Simulation summary

Compound & System & Functional & Remark & Result \\
\hline
charge-compensated Mg-doped tetragonal HfO$_{2}$ (P42/nmc) with Mg on 6.25% of cation sites and vacancies on 3.12% of O sites & clamped to the polar phase's (001) plane at 0% biaxial strain, in its own lowest orientation, one quasi-random Hf30Mg2O62 cell & HSE06 on r2SCAN+rVV10 geometries & not checked against measurements; the tetragonal cell is distorted, and is tetragonal only on average & calculated electronic band gap (counting any defect levels) 5.97 eV \\
Zr-doped rocksalt Al$_{0.75}$Sc$_{0.25}$N with Zr on 6.25% of cation sites and charge-compensating cation vacancies on 2.08% & stress-free, one quasi-random Al32Sc12Zr3N48 cell & DFT (r2SCAN) & the same calculation in HSE06 missed its lab check & calculated electronic band gap (counting any defect levels) 1.43 eV \\
Ca-Sn co-doped wurtzite AlN with 16.7% Ca and 16.7% Sn on the cation sites & stress-free, one quasi-random Al32Ca8Sn8N48 cell & DFT-LDA & the same calculation in HSE06 missed its lab check & calculated electronic band gap (counting any defect levels) 1.12 eV \\
Bi-doped anatase TiO$_{2}$ with 2 Bi substituting for Ti and 1 oxygen vacancy per 8 formula units & lowest arrangement found, stress-free, space group P-1 & DD-PBE0 on r2SCAN+rVV10 geometries & not checked against measurements; the anatase cell is probably only metastable & calculated electronic band gap 3.69 eV \\
wurtzite GaN with Zn on 8.33% of the cation sites and Ge on 8.33% of the cation sites & stress-free, one quasi-random Ga40Zn4Ge4N48 cell & hybrid DFT (HSE06) & this method missed its lab check & calculated electronic band gap (counting any defect levels) 2.65 eV \\
defect pyrochlore phase of PbHfO$_{3}$ & stress-free, space group Ima2 & HSE06 on r2SCAN+rVV10 geometries & not checked against measurements; the defect-pyrochlore cell's phonons weren't tested & calculated electronic band gap 3.17 eV \\
polar o-HfO$_{2}$ with 6.25% of the cations replaced by Ce & (111) film at +3% biaxial strain, one quasi-random Hf30Ce2O64 cell, uniform polarization reversal with oxygen crossing the cation planes, through Pbcm & HSE06 on r2SCAN+rVV10 geometries & - & calculated electronic band gap (at the transition state) 3.69 eV \\
tetragonal Hf$_{0.5}$Zr$_{0.5}$O$_{2}$ in P42/nmc with La at 12.5% and Si at 6.25% of the cation sites and O vacancies at 3.12% of the O sites for charge neutrality & stress-free, one quasi-random Hf13Zr13La4Si2O62 cell & HSE06 on r2SCAN+rVV10 geometries & not checked against measurements; the tetragonal cell is distorted, and is tetragonal only on average & calculated electronic band gap (counting any defect levels) 5.47 eV \\
wurtzite GaN doped with 8.33% B on the cation sites & stress-free, one quasi-random Ga44B4N48 cell & HSE06 on r2SCAN+rVV10 geometries & this method missed its lab check & calculated electronic band gap (counting any defect levels) 3.49 eV \\
Te-doped t-HfO$_{2}$ (P42/nmc, 6.25% Te on cation sites) & stress-free, one quasi-random Hf30Te2O64 cell & hybrid DFT (HSE06) & not checked against measurements; the tetragonal cell is distorted, and is tetragonal only on average & calculated electronic band gap (counting any defect levels) 5.02 eV \\
polar o-Hf$_{0.5}$Zr$_{0.5}$O$_{2}$ with 3.12% of the cations replaced by Si & stress-free, one quasi-random Zr16Hf15SiO64 cell, lowest unconstrained path found for polarization reversal in 32 formula units & HSE06 on r2SCAN+rVV10 geometries & - & calculated electronic band gap (at the transition state) 5.84 eV \\
layered hexagonal (held flat) AlN with Ca on 8.33% of the cation sites and O on 8.33% of the anion sites & stress-free, one quasi-random Al44Ca4N44O4 cell & r2SCAN+rVV10 & the same calculation in HSE06 missed its lab check & calculated electronic band gap (counting any defect levels) 3.50 eV \\